Computed values

DD-PBE0 on HSE06 geometries run on gallium mononitride, fluorine–scandium defect pair (F_{i}–Sc_{Ga}), charge 0, spin 1/2, about Cs symmetry, nucleus: Ga with 4 N at 1.94 to 1.95 Å, 4.15 Å from the atom with the most spin, mean of 2 alike (remark: this charge is never the stable one; the isotropic part lacks core polarization) finished: isotropic hyperfine parameter a(⁶⁹Ga) = -2.58 MHz, dipolar hyperfine coupling T(⁶⁹Ga) (A∥ = A_iso + 2T) = 1.76 MHz
PBEsol on HSE06 geometries run on beta-Ga2O3 (C2/m), Al on Ga's site next to Zn on Ga's site, charge +1, spin 1, on the Ga site with 4 O at a mean 1.84 Å and the Ga site with 6 O at a mean 2.00 Å, about C1 symmetry, nucleus: Ga with 4 O at 1.81 to 1.91 Å, 4.82 Å from the atom with the most spin (remark: the isotropic part lacks core polarization) finished: isotropic hyperfine parameter a(⁶⁹Ga) = -26.2 MHz, dipolar hyperfine coupling T(⁶⁹Ga) (A∥ = A_iso + 2T) = 0.53 MHz